Simulation summary

[DD-PBE0 on HSE06 geometries] HfZrO4 (space group Pc), F on O's site next to Si on Hf's site, polar orthorhombic phase, Hf and Zr in alternate (001) planes, charge 0, spin 1/2, on the O site with 2 Hf and 1 Zr at a mean 2.11 Å, about C1 symmetry, nucleus: F with 1 Hf at 2.07 Å and 1 Zr at 2.19 Å, part of the defect, 2.64 Å from the atom with the most spin (remark: this charge is never the stable one): isotropic ¹⁹F hyperfine coupling a = 233 MHz, axial ¹⁹F hyperfine coupling b (A∥ = a + 2b) = 28.3 MHz, net spin on the atom (in its Voronoi cell) = 0.039 electrons
[r2SCAN+rVV10] shorted MIM capacitor with a wurtzite Al0.67Sc0.33N(0001) dielectric and W(110) electrodes, 8 cation planes thick, ordered alloy with zigzag chains of the rarer cation, bcc W strained to fit the film, abrupt single-domain model, with 1 N added for each outermost cation at its top interface, polarized toward the top interface (remark: not checked against measurements): out-of-plane polarization in the film's middle as a share of the bulk's = 105 %